First-principles data

Ni7Sn (P-6m2), Au-for-Ni substitution (site 1 of 3), on 1 of 21 sublattice sites; DFT (r2SCAN); density of states within about 0.4 eV of the Fermi level 1.058 states/eV per atom; spin polarisation near the Fermi level -60.54 %; net spin moment of the cell 9.934 μB; largest spin moment on one atom 0.855 μB
IrO2 (P42/mnm), Sc substituting for Ir, 1 in 8; LAK; density of states within about 0.4 eV of the Fermi level 0.464 states/eV per atom
ordered NbWS3.5Se0.5 (P1), Te-for-S substitution (site 6 of 7), on 1 of 28 sublattice sites; HSEsol; density of states within about 0.4 eV of the Fermi level 0.339 states/eV per atom
Ca2YAl9 (R-3m); DFT (LDA) (remark: doubtful); density of states within about 0.4 eV of the Fermi level 0.406 states/eV per atom